DFT (r2SCAN) predicts that ZrMoC₂ (zirconium molybdenum carbide) [P6₃/mmc] has a volume per atom of 11.4 Å^3/atom.